DFT results

r²SCAN run on underdense amorphous InGaZnO4 of density 4.75 g/cm³, Ga atom (bonded to 4 O; 3.82 Å from the defect) at interstitial H (charge -1; as H on metal; nearest metals In at 1.8 Å, Ga at 2.8 Å, In at 3.1 Å, In at 3.1 Å and Zn at 3.2 Å) (remark: not checked against measurements; a learned potential made the glass; usually not the lowest form at this charge; without the cell's charged background, about 0.2 eV higher per unit of positive charge; with the core hole its sign may differ) finished: initial-state ΔBE(Ga 1s) vs. the Ga mean in the defect-free film = -0.27 eV, initial-state ΔBE(Ga 1s) vs. the same atom without the defect = -0.10 eV
ωB97M-V/SMD//B3LYP-D4 with no outer waters run on aqueous species Ga(C2H4NO2)(H2O)4²⁺, octahedral, singlet, ligand bound by 1 amine N and 1 carboxyl O; ligand, in any protonation state: glycinate finished: E_HOMO = -10.547 eV, energy of the lowest unoccupied molecular orbital (which may be diffuse) = 0.218 eV, continuum solvation energy = -1090.0 kJ/mol, μ (center-of-mass origin) = 22.87 D
r2SCAN+rVV10 run on O-covered Re(0001) (3.8 O atoms per nm² on the terrace), etch step *ReO + *O → ReO2(g) (the Re is an adatom, and takes O from the terrace), 1.05 nm² supercell finished: zero-point correction to the activation barrier = -0.02 eV
CCSD(T)//PBE0-D3(BJ) run on gas-phase reaction Sr(tfac)2 → Sr(tfac) + tfac, tfac: trifluoroacetylacetonato (remark: not checked against measurements) finished: bond dissociation energy at 298 K (as an enthalpy) = 512.5 kJ/mol
LDA on r2SCAN+rVV10 geometries run on unsupported 5-cation-layer Hf0.5Zr0.5O2 (111) slab cleaved from the centrosymmetric orthorhombic Pbcn phase, indexing cell: 4.9 × 5.7 × 5.2 Å, cation order: alternating Hf/Zr planes, biaxial strain: +3%, adsorbates: none (remark: not checked against measurements) finished: energy of the corresponding bulk at the same strain with respect to unstrained monoclinic (P21/c) bulk = 285.0 meV per cation
RPBE-D3//r2SCAN+rVV10 run on AlEt3 adsorbed on bare α-Al2O3(0001), coverage 0.73 per nm², reacted: split into AlC2H5 (on O) and 2 × C2H5 (on Al), 2 Al-C bonds opened (remark: not checked against measurements; counts from the monomer, though the vapour can be largely dimers; other products may be lower) finished: reactive adsorption energy from the gas (negative if exothermic) = -4.31 eV
HSE run on Al5Mo (R-3c) (remark: not checked against measurements) finished: ρ₀λ product along a (constant mean free path approximation) = 22.8 ×10⁻¹⁶ Ω m², ρ₀λ product along c (constant mean free path approximation) = 20.1 ×10⁻¹⁶ Ω m², direction-averaged ρ₀λ product (constant mean free path approximation) = 21.8 ×10⁻¹⁶ Ω m²
ωB97M-V//PBE0-D3(BJ) run on gas-phase reaction SnMe3(NMe2) → SnHMe3 + MeN=CH2 (remark: not checked against measurements) finished: ΔH‡_298K for a single step = 253.6 kJ/mol, one-step activation free energy at 298 K and 1 bar = 256 kJ/mol, one-step activation free energy at 500 K and 1 bar = 256 kJ/mol, one-step activation free energy at 700 K and 1 bar = 256 kJ/mol
PBEsol ΔSCF on r2SCAN+rVV10 geometries run on surface-hydroxylated m-HfO2(-111) (2.3 OH_t and 2.3 OH_br per nm²), surface O atom (bonded to Hf, and to Si of the adsorbate; 0.1 Å above the adsorbate-free surface's top heavy atom) beside reacted Si(nPr)Cl3 (split into C3H7Cl2Si (on Hf and O) and Cl (on Hf)), adsorption density 0.76 nm⁻² (remark: its lab check passed, but had no case like this; other products may be lower) finished: O 1s BE (vs. E_vac of the adsorbate-free surface, one-point calibration to experiment) = 535.97 eV, ΔBE(O 1s) vs. the substrate peak = 0.62 eV
RPBE//r2SCAN+rVV10 run on clean Mo(110), reaction C5H9O* → C4H9* + CO* at a full inhibitor layer of pivalic acid (bound by tBuCOOH → C5H9O* + O* + ½ H2; 2.6 per nm²), surface cell area 1.54 nm² (remark: r2SCAN+rVV10 missed its lab check on layers' densities and losses) finished: reaction barrier = 1.85 eV
r2SCAN + Landauer transport run on Sn substituting for Al at the Σ3 (112)[1-10] symmetric tilt grain boundary in CsCl-type NiAl, 1.24 solute atoms per nm² (remark: this method missed its lab check on pure metals' clean boundaries; may not be converged) finished: solute-induced increase in specific grain boundary resistance = 0.021 fΩ m², AR = 0.312 fΩ m², electron reflection coefficient R (mean) = 24.6 %, Landauer conductance per unit area = 0.7895 ×10¹⁵ S/m²
ωB97M-V//ωB97X-D3(BJ) run on gaseous SnCl(NMe2), name: chloro(dimethylamido)tin finished: 2S+1 (ground state) = 1
r2SCAN-D4//ωB97X-D3(BJ) run on gaseous Ni(tmeda)(CH3O)Cl, tmeda: tetramethylethylenediamine finished: E_S − E_T = 18.6 kJ/mol
scalar-relativistic r2SCAN run on isolated neutral Ne–Al atom pair, spin treatment: unrestricted, state: lowest found finished: ⟨S²⟩ at 0.9 Å = 0.77, ⟨S²⟩ at 1 Å = 0.77, ⟨S²⟩ at 1.1 Å = 0.77, ⟨S²⟩ at 1.2 Å = 0.77, ⟨S²⟩ at 1.3 Å = 0.77, ⟨S²⟩ at 1.4 Å = 0.77
r2SCAN+rVV10 run on monolayer MoSe2, etch step Cl2(g) → Cl (held as an anion, near the surface but with no covalent bond to it) + Cl (on 1 Se) (Cl2 breaking its Cl-Cl bond), 1.51 nm² cell (remark: not checked against measurements) finished: energy of adsorption before the reaction step (negative if bound) = -0.29 eV, energy of reaction, separated reactants to product = 0.52 eV
PW6B95-D3(BJ)//ωB97X-D3(BJ) run on complex of WHF5 with AlH2F formed when WF6 and AlH3 exchange ligands in the gas phase, singlet state (remark: not checked against measurements) finished: H(298 K) − ΣH(free reactants, 298 K) = -183.0 kJ/mol
r2SCAN+rVV10 run on antipolar orthorhombic (Pbca) Hf0.5Zr0.5O2 with Mg on 3.12% of the cation sites and compensating vacancies on 1.56% of the O sites, clamped to the polar phase's (001) plane at -1% biaxial strain, in its own lowest orientation, one quasi-random Zr16Hf15MgO63 cell finished: cell volume divided by the number of cation sites = 33.00 Å^3, mean in-plane stress (tensile positive) = -3.2 GPa
LDA on r2SCAN+rVV10 geometries run on (001)-oriented LaNiO3/P4mm-BaTiO3/LaNiO3 heterostructure with NiO2-terminated electrodes under short-circuit boundary conditions, 17 cation planes with BaO outermost, LaNiO3 (Pm-3m perovskite) strained to the film's in-plane cell, sharp-interface monodomain model (remark: not checked against measurements; sensitive to spin; a band edge is near the Fermi level in r2SCAN+rVV10, so carriers may spill into the film) finished: electric field in the film perpendicular to the interfaces (positive in the polarisation direction) = -1.5 MV/cm
r2SCAN+rVV10 run on wurtzite GaN carrying Zn on the cation sublattice at 2.08% site occupancy and O on the anion sublattice at 2.08% site occupancy, stress-free, Ga47ZnN47O SQS supercell, one configuration finished: mean Z*_⊥(O), perpendicular to c = -2.55 e, mean Z*_33 of O (3 ∥ c) = -2.78 e
r²SCAN run on amorphous phase of In-Ga-Zn-O with 2:3:1 cation stoichiometry, O atom (bonded to 3 Ga; 2.26 Å from the defect) at an O vacancy holding two H (charge +2; as one H on metal and a hydroxyl; the missing O was bonded to 1 In and 2 Ga; nearest metals Ga at 2.0 Å, In at 2.0 Å, Ga at 2.5 Å, Zn at 3.5 Å and Ga at 3.5 Å) (remark: such values missed their lab check; a learned potential made the glass) finished: ¹⁷O quadrupole coupling C_Q (eQV_zz/h) = 5.41 MHz, quadrupolar asymmetry parameter η_Q = 0.39
r2SCAN-D4/SMD//B3LYP-D4 run on cleavage of the Ge–O bond by H2SO4 in water for the Ge(OH)3-OGe(OH)3 cluster model of GeO2, 1 M pre-complexed etchant, +3 explicit H2O, associative route (remark: this method missed its lab check; in ωB97M-V/SMD it lies below a neighboring minimum, so is no barrier from that side) finished: relative free energy of the second transition structure (H transfer) at 25 °C, with the sum of the isolated reactants set to zero = 21.5 kJ/mol, G_rel of the 3rd TS (H transfer, T = 25 °C, zero at separated reactants) = 20.9 kJ/mol, fourth transition-state free energy with respect to infinitely separated reactants (germanium–oxygen bond cleavage, 25 °C) = 25.8 kJ/mol
a collision-limit estimate on ωB97M(2)//PBE0-D3(BJ) run on gas-phase reaction W(CO)5 → W(CO)4 + CO (remark: not checked against measurements) finished: maximum possible log10 k∞ at 200 °C, k∞ in s⁻¹ = -2.4, maximum possible log10 k∞ at 300 °C, k∞ in s⁻¹ = 1.2, maximum possible log10 k∞ at 400 °C, k∞ in s⁻¹ = 3.7
ωB97M-V//ωB97X-D3(BJ) run on the gas-phase protolysis MoO2Cl2 + CH3CH(CH3)OH → MoO2(CH3CH(CH3)O)Cl + HCl finished: κ_Eck at 100 °C for the highest-lying TS = 1.4, κ_Eck at 200 °C for the highest-lying TS = 1.3, κ_Eck at 300 °C for the highest-lying TS = 1.2, κ_Eck at 400 °C for the highest-lying TS = 1.1
r2SCAN on r2SCAN+rVV10 geometries run on Si0.5Ge0.5(100)-(2×1) with the dangling bond of every dimer atom saturated by one H, C atom (in C2H5Zn; bonded to 3 H and C) of reacted ZnEt2 (split into C2H5Zn (on Ge) and C2H5 (on Si)), adsorption density 0.82 nm⁻² (remark: one random arrangement of the alloy; other products may be lower) finished: ground-state q_Bader(C) = 0.02 e, final-state Bader charge of C, including the core-hole charge = -1.08 e, Bader electron gain ΔN of the adsorbate in response to core ionization (overestimates the transferred charge) = 0.27
GGA-PBEsol run on perovskite-type SrTiO3, monodomain (110) film commensurately strained to SrMoO3, P1 phase, a ≤ b in pseudocubic notation, fixed-strain conditions at 0 K (remark: the same calculation in r2SCAN+rVV10 missed its lab check; the cell is polar, so this may be a frozen ferroelectric's response; omits the quantum motion that keeps real SrTiO3 non-polar) finished: lowest principal static dielectric constant = 81.2, middle principal value of the diagonalised static permittivity tensor = 121, largest principal zero-frequency dielectric constant = 155
PBE0-D3(BJ) run on gas-phase reaction InMeCl2 → InMeCl + Cl finished: In-Cl internuclear distance to the outgoing ligand in the undissociated reactant = 2.325 angstrom, Σ(Wiberg-Mayer bond orders) to the leaving ligand = 0.89, relaxed bond stiffness (inverse compliance) of the bond being cleaved = 204 N/m, Bader charge of the leaving ligand in the reactant = -0.60 e, ΔE_elec for dissociation into unrelaxed fragments = 394 kJ/mol
ωB97M-V/C-PCM//B3LYP-D4 run on aqueous cleavage of the Si-O bond of Si(CH=CH2)(OH)2-OSiH3 (a cluster model of a low-k film or a silane's monolayer) by HF2⁻, with 3 extra explicit water molecules and 1 M etchant, via an associative route (remark: this method missed its lab check) finished: maximum Gibbs energy rise from the reactants or any minimum to a later transition state at 25 °C = 55.0 kJ/mol, common logarithm of the transition-state theory (TST) rate per bond per second in 1 molar etchant at 25 °C = 3.2
HSE run on GaN, Ge_Ga–V_Ga pair, charge +1, spin 3/2, about C1 symmetry, nucleus: Ga with 4 N at 1.93 to 1.94 Å, 1.93 Å from the atom with the most spin (remark: the ground state is unsure) finished: ⁶⁹Ga quadrupolar coupling constant C_Q = 9.93 MHz, electric field gradient asymmetry parameter = 0.47, integrated spin magnetization in the atom's Voronoi volume = -0.004 electrons, s contribution to the site's PAW-sphere spin magnetisation = -0.006 electrons, p-orbital spin population in the atom's PAW sphere = -0.011 electrons, d-orbital spin population in the atom's PAW sphere = 0.010 electrons
optB88-vdW//r2SCAN+rVV10 run on bare Cu(111), reaction RuCpEt(CO)2 → C9H9O2Ru* + H* (by C-H scission; RuCpEt(CO)2 = dicarbonyl(cyclopentadienyl)(ethyl)ruthenium), 0.88 nm² cell (remark: r2SCAN+rVV10 missed its lab check on barriers; a lower path may exist) finished: activation barrier relative to the adsorbed state = 1.67 eV, E_TS relative to the separated reactants = 0.86 eV
rev-vdW-DF2 run on Sc(N(CH3)2)2 adsorbed on Al/Sc-terminated Al3Sc(111) finished: intra-adsorbate C–H bond length = 1.14 angstrom
r2SCAN-D4//ωB97X-D3(BJ) run on gas-phase dissociative ionization e⁻ + HfCl3(Me-amd) → HfCl3⁺ + Me-amd + 2 e⁻, Me-amd: N,N'-dimethylacetamidinato (remark: not checked against measurements) finished: thermochemical onset at 0 K = 12.72 eV
HSE run on Cl on O's site in amorphous In-Zn oxide (In:Zn = 1:3) (remark: a learned potential made the glass; not checked against measurements) finished: std. dev. of ΔE_r among sites (O vacancy filling, reactant ½Cl2, charge state 0 to +1, Fermi level at the CB minimum) = 0.63 eV, std. dev. of ΔE_r among sites (O vacancy filling, reactant ½Cl2, charge state +2 to +1, Fermi level at the CB minimum) = 0.73 eV